{"formula": "WAg", "sg": "R-3m", "xc": "SCAN", "density of electronic states g(E) within roughly 0.2 eV on either side of the Fermi level [states/eV per atom]": 0.626, "average Fermi velocity [10⁵ m/s]": 6.276}
{"formula": "ZrIn", "sg": "Pm-3m", "xc": "GGA-PBEsol", "density of electronic states g(E) within roughly 0.2 eV on either side of the Fermi level [states/eV per atom]": 1.304, "average Fermi velocity [10⁵ m/s]": 3.191}
{"formula": "NbRh2", "sg": "P6422", "case": "at 4.5 GPa", "xc": "LDA", "density of electronic states g(E) within roughly 0.2 eV on either side of the Fermi level [states/eV per atom]": 0.906}
{"formula": "CuO", "sg": "P4_2/mmc", "case": "(001)-plane biaxial strain: +1.6%", "xc": "GGA-PBE", "density of electronic states g(E) within roughly 0.2 eV on either side of the Fermi level [states/eV per atom]": 0.549, "average Fermi velocity [10⁵ m/s]": 3.026, "strain energy per atom [meV/atom]": 2.286, "⟨σ∥⟩ (tension positive) [GPa]": 2.861}
{"formula": "NbMoSSe3", "sg": "P3m1", "xc": "LDA", "density of electronic states g(E) within roughly 0.2 eV on either side of the Fermi level [states/eV per atom]": 0.471}
{"formula": "ZnCu2SnO4", "sg": "P4mm", "case": "at 3 GPa", "xc": "rev-vdW-DF2", "remark": "doubtful", "density of electronic states g(E) within roughly 0.2 eV on either side of the Fermi level [states/eV per atom]": 0.305}
{"formula": "Ta2Si", "sg": "I4/mcm", "case": "(100)-plane biaxial strain: +1.5%", "xc": "GGA-PBE", "density of electronic states g(E) within roughly 0.2 eV on either side of the Fermi level [states/eV per atom]": 0.548}
{"formula": "Be2Cu", "sg": "Fd-3m", "case": "at 9 GPa", "xc": "GGA-PBEsol", "density of electronic states g(E) within roughly 0.2 eV on either side of the Fermi level [states/eV per atom]": 0.150}